DFT results

formula, symmetry, case, method, remark, point-defect relaxation volume from a 192-site supercell calculation [Å³], nearest defect atom–Pt distance [Å], Bader charge on the Ge point-defect atom [e]
PtSi, Pnma, Ge on Si's site, GGA-PBEsol, "the crystal distorts easily, so it may depend on the cell", 2.6, 2.49, 0.60